Simulation summary

crystal  space group  case  method  remark  substitution energy E_sub [eV]
tetragonal Mg3CaBa2  P4/mmm, No. 123  Hf_Ca, 1 in 4  r²SCAN  -  1.4
monoclinic W3Si5C8  Pm, No. 6  Sn_C (site 6 of 8), 1 in 16  r²SCAN  doubtful: the cells may differ in a second way, such as a distortion that only some of them made, so their differences needn't come from the stated change  3.7
triclinic Ga3In4As3Sb4  P1, No. 1  Te_As (next to 4 In), 1 in 6  HSE06  doubtful: it includes the strain energy of another functional's geometry  0.6
trigonal VZrI6  P-31m, No. 162  Br_I, 1 in 18  r2SCAN+D3(BJ)  not the ground state  -0.5
monoclinic Al3In2P5  C2, No. 5  Sn_In, 1 in 6  r²SCAN  -  1.7
K3Na3Nb8P5O35  R32  Cl substituting for O (site 6 of 7), 1 in 35  PBEsol  -  3.6
trigonal Sn5S8Se2  P-3m1, No. 164  Cl_S (site 3 of 4), 1 in 24  r2SCAN+D3(BJ)  doubtful  0.0
zinc-blende InAs  F-43m  C substituting for As, 1 in 16  PBEsol+D3(BJ)  doubtful: it includes the strain energy of another functional's geometry  2.9